Computed values

| Compound | Symmetry | System | Theory | Remark | Result |
|---|---|---|---|---|---|
| tantalum nitride (TaN) | P-6m2 | Be(i) | PBEsol on r²SCAN geometries | not checked against measurements | dissolution energy of Be, referenced to bulk Be 3.04 eV |
| excess Sb atom in non-crystalline Ru70Ta30 | - | initially placed in the largest voids and relaxed, averaged over sites | r2SCAN | not checked against measurements; a learned potential made the glass | E_sol (ref. bulk Sb) 0.40 eV |
| excess Na atom in non-crystalline Ni50Ta50 | - | initially placed in the largest voids and relaxed, averaged over sites | RPBE on r²SCAN geometries | not checked against measurements; a learned potential made the glass | E_sol (ref. bulk Na) 3.24 eV; E_sol at the saddle point of the easiest hop, referenced to bulk Na 4.82 eV |
| titanium nitride (Ti2N) | P4_2/mnm | Cd(Ti), chemical-potential range limited by precipitation of the pure elements or by vacancies forming spontaneously, without other compounds as competing phases | optB86b-vdW on r²SCAN geometries | not checked against measurements | defect formation energy of dissolved Cd, Ti-rich chemical potentials, bulk Cd reference 4.11 eV; defect formation energy of dissolved Cd, N-rich chemical potentials, bulk Cd reference 1.93 eV |
| Ru-Ti compound RuTi | Pm-3m | C(i), C incorporated from CH4 with loss of H2, at its preferred site coordinated to 2 Ru and 4 Ti | PBEsol on rescaled r²SCAN geometries | not checked against measurements | heat of solution without zero-point correction 2.75 eV; impurity solution energy after r2SCAN zero-point correction 2.22 eV |
| interstitial Co in organosilicate glass (SiCOH), CH3/Si = 1/3 | - | charge state q = +2, electron chemical potential at midgap, average over the cells' most stable sites | DD-PBE0 on r²SCAN geometries | not checked against measurements; the glass is a bond-switching model | dissolution energy with respect to a free Co atom -1.06 eV |
| a-La2Si2O7 | - | one H2 molecule, lowest-energy site in one cell, centered 2.7 Å from the nearest atom of the pristine glass, shortest contact H–O 2.48 Å | r²SCAN+rVV10 | not checked against measurements; a learned potential made the glass | incorporation energy E_inc (free-gas reference, negative means bound) -0.12 eV; ZPE correction to E_sol 0.10 eV |
| a-CaMgSi2O6 | - | one N2 molecule, lowest-energy site in one cell, centered 2.71 Å from the nearest atom of the pristine glass, shortest contact N–Mg 2.64 Å | rev-vdW-DF2 on r²SCAN+rVV10 geometries | not checked against measurements; a learned potential made the glass | incorporation energy E_inc (free-gas reference, negative means bound) -0.27 eV |
| excess Ru atom in non-crystalline ZrSiO4 | - | charge state q = +4, electron chemical potential at midgap, average over the cells' most stable sites | DD-PBE0 on r²SCAN geometries | not checked against measurements; a learned potential made the glass | dissolution energy with respect to a free Ru atom -1.61 eV |
| iridium silicide (IrSi) | Pnma | Ag(Ir) | RPBE on r²SCAN geometries | not checked against measurements | solution energy of Ag relative to bulk Ag and bulk Ir 1.44 eV |
| zirconium silicide (ZrSi2) | Cmcm | Mo(Zr), chemical-potential range limited by precipitation of the pure elements or by vacancies forming spontaneously, without other compounds as competing phases | optB86b-vdW on r²SCAN geometries | not checked against measurements | defect formation energy of dissolved Mo, Zr-rich chemical potentials, bulk Mo reference 2.24 eV; defect formation energy of dissolved Mo, Si-rich chemical potentials, bulk Mo reference 0.23 eV |
| hafnium nitride (HfN) | Fm-3m | I bound to the Hf vacancy, I coordinated by 6 N and 12 Hf, vacancy formation energy included, I from HI releasing H2, removed Hf referenced to elemental Hf | r²SCAN+rVV10 on rescaled r²SCAN geometries | not checked against measurements | heat of solution without zero-point correction 8.54 eV; impurity solution energy after r2SCAN zero-point correction 8.56 eV |
| TiAlN2 | I41/amd | Bi on Ti's site, an ordered alloy | r2SCAN | not checked against measurements | solution energy of Bi relative to bulk Bi and bulk Ti 10.27 eV |
| molybdenum nitride (MoN) | Pnma | Ar(i), Ar replaces N and the displaced N goes off-lattice (lowest-energy site), 6 Mo/9 N neighbours, vs. Ar gas | PBEsol on rescaled r²SCAN geometries | not checked against measurements; the defect's cell may have distorted, which slightly raises its energy; the small cell strains the interstitial, raising its energy | heat of solution without zero-point correction 12.61 eV; impurity solution energy after r2SCAN zero-point correction 12.66 eV |
| Re | P63/mmc | Sc on Re's site | optB86b-vdW on r²SCAN geometries | not checked against measurements | dissolution energy of Sc, referenced to bulk Sc 1.05 eV |
| Cu-Al compound CuAl2 | I4/mcm | Sb(Al), chemical-potential range limited by precipitation of the pure elements or by vacancies forming spontaneously, without other compounds as competing phases | r2SCAN | not checked against measurements | defect formation energy of dissolved Sb, Cu-rich chemical potentials, bulk Sb reference 0.72 eV; defect formation energy of dissolved Sb, Al-rich chemical potentials, bulk Sb reference 0.96 eV |
| tungsten carbide (W2C) | P-31m | Zn(C), most favorable crystallographically distinct site | PBEsol on r²SCAN geometries | not checked against measurements | dissolution energy of Zn with bulk Zn and diamond as reference states 4.35 eV |
| Si22C22O33H66 supercell representing low-k OSG (SiCOH) with one terminal methyl per Si | - | one NO molecule, lowest-energy site in one cell, centered 2.16 Å from the nearest atom of the pristine glass, shortest contact N–H 2.45 Å | r²SCAN+rVV10 | not checked against measurements; the glass is a bond-switching model; the search can miss sites where the gas takes an electron or reacts | incorporation energy E_inc (free-gas reference, negative means bound) -0.24 eV; ZPE correction to E_sol 0.02 eV |
| NbSi2 | P6222 | Fe on Si's site | PBEsol on r²SCAN geometries | not checked against measurements | solution energy of Fe relative to bulk Fe and bulk Si 1.76 eV |
| Ru-Al compound Ru2Al3 | I4/mmm | La(Al), most favorable crystallographically distinct site | PBEsol on r²SCAN geometries | not checked against measurements | solution energy of La relative to bulk La and bulk Al 3.00 eV |
| titanium silicide (TiSi2) | Cmcm | Ag(Ti) | PBEsol on r²SCAN geometries | not checked against measurements | solution energy of Ag relative to bulk Ag and bulk Ti 4.52 eV |
| Pt-Al compound PtAl2 | Fm-3m | Ar(i), Ar replaces Pt and the displaced Pt goes off-lattice (lowest-energy site), 8 Al/1 Pt neighbours, vs. Ar gas | r2SCAN | not checked against measurements; the lowest interstitial has a host atom off its site, which may take a high barrier to reach; in the undisturbed crystal it would dissolve less, bind to vacancies much more strongly and perhaps move faster | heat of solution without zero-point correction 4.70 eV; heat of solution with zero-point correction 4.73 eV |
| an extra Ta atom in organosilicate glass (SiCOH) with CH2 as a quarter of its bridges | - | charge +3, Fermi level at mid-gap, mean over cells' lowest sites | r²SCAN+rVV10 on r²SCAN geometries | not checked against measurements; the glass is a bond-switching model | E_sol (ref. bulk Ta) 8.21 eV; dissolution energy with respect to a free Ta atom -0.09 eV |
| WSi2 | I4/mmm | Fe on Si's site | PBEsol on r²SCAN geometries | not checked against measurements; may not be converged with the cell's size | solution energy of Fe relative to bulk Fe and bulk Si 1.97 eV |
| Ag | Fm-3m | W(Ag) | PBEsol on r²SCAN geometries | not checked against measurements | dissolution energy of W, referenced to bulk W 3.10 eV |
| Ta4N5 | I4/m | H trapped at a vacancy of Ta, H next to 1 N, including the vacancy's formation, H taken from H2 gas, removed Ta referred to the pure element | r2SCAN | not checked against measurements | heat of solution without zero-point correction 1.95 eV; heat of solution with zero-point correction 2.11 eV |
| amorphous SiO2 with one OH group to six Si, containing one interstitial Co atom | - | q = 0, average of the lowest-energy sites of the cells | r²SCAN+rVV10 on r²SCAN geometries | not checked against measurements; the glass is a bond-switching model | E_sol (ref. bulk Co) 2.04 eV; dissolution energy with respect to a free Co atom -2.85 eV |
| Ti | P63/mmc | Ni on Ti's site | RPBE on r²SCAN geometries | not checked against measurements | dissolution energy of Ni, referenced to bulk Ni -0.08 eV |
| Mo-Al compound Mo3Al | Pm-3n | Na(Mo), chemical-potential range limited by precipitation of the pure elements or by vacancies forming spontaneously, without other compounds as competing phases | r2SCAN | not checked against measurements | defect formation energy of dissolved Na, Mo-rich chemical potentials, bulk Na reference 3.89 eV; defect formation energy of dissolved Na, Al-rich chemical potentials, bulk Na reference 3.54 eV |
| Ta2AlC | P63/mmc | interstitial Si | optB86b-vdW on r²SCAN geometries | not checked against measurements | dissolution energy of Si, referenced to bulk Si 1.79 eV |
| niobium carbide (NbC) | Fm-3m | B bound to the Nb vacancy, B uptake from B2H6 with H2 evolution, at a site bordered by 3 C, counting the cost of creating the vacancy by moving one Nb to its elemental phase | r2SCAN | not checked against measurements; the defect's cell may have distorted, which slightly raises its energy | heat of solution without zero-point correction 4.67 eV; heat of solution with zero-point correction 4.34 eV |
| Ti3SiC2 | P63/mmc | O trapped at a vacancy of C, O next to 6 Ti, including the vacancy's formation, O taken from H2O with release of H2, removed C referred to the pure element | r²SCAN+rVV10 on rescaled r²SCAN geometries | not checked against measurements | heat of solution without zero-point correction -1.12 eV; impurity solution energy after r2SCAN zero-point correction -1.34 eV |